DFT results

With DFT (PBE), we obtain for intermetallic CePa$_{3}$(110) (Pm$\bar{3}$m, No. 221) an E$_{surf}$ of 1.55 J m-2.

Calculations on the (10-10) surface of AlTaN2 (P63/mmc) with r2SCAN meta-GGA yield an E$_{surf}$ of 2.54 J m-2.

Calculations on the (0001) surface plane of lead bismuth telluride (Pb$_{4}$Bi$_{3}$Te$_{9}$) (R$\bar{3}$m, No. 166) with r2SCAN meta-GGA yield an E$_{surf}$ of 0.07 J m-2.

With r2SCAN+rVV10, we obtain for the (110) surface of FrPaO3 (Pm-3m) an E$_{surf}$ of 0.94 J m-2.

Calculations on half-Heusler yttrium platinum antimonide(100) (alternate slab termination) with r2SCAN meta-GGA (remark: may be polar) yield an E$_{surf}$ of 1.27 J m-2.

With r2SCAN+rVV10, we obtain for Y$_{2}$CuO$_{2}$Br$_{3}$(001) (P2$_{1}$/m, No. 11) an E$_{surf}$ of 0.16 J m-2.

With r2SCAN meta-GGA, we obtain for the (212) surface of IrPtGe (Pnma) an E$_{surf}$ of 1.82 J m-2.

With r2SCAN meta-GGA, we obtain for intermetallic ThBe$_{2}$(11$\bar{2}$0) (P6/mmm, No. 191) an E$_{surf}$ of 1.67 J m-2.

With r2SCAN meta-GGA, we obtain for intermetallic Sr$_{2}$Pd$_{6}$Tl(001) (C2/m, No. 12) an E$_{surf}$ of 0.90 J m-2.

Calculations on the (111) surface of ThAu2In (Fm-3m) with DFT (PBE) yield an E$_{surf}$ of 0.93 J m-2.

With DFT (PBE), we obtain for platinum digermanide(010) (Pnnm, No. 58) an E$_{surf}$ of 1.02 J m-2.

With r2SCAN meta-GGA, we obtain for magnesium fluoride(10$\bar{1}$2) (P$\bar{3}$1m, No. 162) an E$_{surf}$ of 0.81 J m-2.

With r2SCAN meta-GGA, we obtain for Th$_{3}$C$_{2}$N(01$\bar{1}$2) (P$\bar{3}$m1, No. 164) an E$_{surf}$ of 0.95 J m-2.

Calculations on intermetallic NbIrPt(013) (Imm2, No. 44) with r2SCAN meta-GGA yield an E$_{surf}$ of 2.23 J m-2.

With r2SCAN+rVV10, we obtain for the (11-21) surface of KSb4O6I (P6/mmm) an E$_{surf}$ of 0.18 J m-2.

With r2SCAN+rVV10, we obtain for the (0001) surface plane of magnesium platinum silicide (Mg$_{2}$PtSi) (P6$_{3}$/mmc, No. 194) an E$_{surf}$ of 1.05 J m-2.

Calculations on niobium diarsenide(40$\bar{1}$) (C2/m, No. 12) with r2SCAN meta-GGA yield an E$_{surf}$ of 1.36 J m-2.

With r2SCAN meta-GGA, we obtain for the (10-11) surface of TmPtP (P-6m2) an E$_{surf}$ of 1.24 J m-2.

With DFT (PBE), we obtain for intermetallic RhHg$_{2}$(100) (P4/mmm, No. 123) an E$_{surf}$ of 0.76 J m-2.

With r2SCAN+rVV10, we obtain for the (101) surface plane of calcium palladium hydride (CaPdH$_{2}$) (P4/mmm, No. 123) (alternate slab termination) an E$_{surf}$ of 0.91 J m-2.

With r2SCAN+rVV10, we obtain for the (0001) surface of ThCu2As2 (P-3m1) an E$_{surf}$ of 0.68 J m-2.

With r2SCAN+rVV10, we obtain for the (0001) surface plane of cadmium gallium iodide (CdGaI$_{3}$) (P$\bar{3}$1m, No. 162) an E$_{surf}$ of 0.04 J m-2.

Calculations on the (0001) surface of AcPdP (P63/mmc) with r2SCAN meta-GGA yield an E$_{surf}$ of 1.38 J m-2.

With DFT (PBE), we obtain for the (001) surface plane of barium strontium silicide (BaSrSi$_{2}$) (Pmmn, No. 59) an E$_{surf}$ of 0.24 J m-2.

With r2SCAN meta-GGA, we obtain for the (010) surface plane of lithium ruthenium germanide (LiRuGe) (Cmcm, No. 63) an E$_{surf}$ of 0.36 J m-2.

With r2SCAN meta-GGA, we obtain for the (210) surface of TlMgF3 (Pm-3m) an E$_{surf}$ of 0.58 J m-2.

Calculations on intermetallic LuPt(110) (Cmcm, No. 63) with DFT (PBE) yield an E$_{surf}$ of 1.30 J m-2.

With r2SCAN meta-GGA, we obtain for the (10$\bar{1}$1) surface plane of magnesium tungsten nitride (MgWN$_{2}$) (P6$_{3}$/mmc, No. 194) (remark: may be polar) an E$_{surf}$ of 3.08 J m-2.

With r2SCAN meta-GGA, we obtain for KIr$_{2}$SiB(001) (I4mm, No. 107) (alternate slab termination) an E$_{surf}$ of 0.63 J m-2.

Calculations on the (10$\bar{1}$2) surface plane of barium palladium arsenide (BaPdAs) (P6$_{3}$/mmc, No. 194) with r2SCAN meta-GGA yield an E$_{surf}$ of 0.69 J m-2.

With rev-vdW-DF2, we obtain for TlBaOBr(001) (Pmmn, No. 59) an E$_{surf}$ of 0.18 J m-2.

With DFT (PBE), we obtain for the (110) surface plane of barium bismuth oxide (Ba$_{3}$BiO) (Pm$\bar{3}$m, No. 221) an E$_{surf}$ of 0.33 J m-2.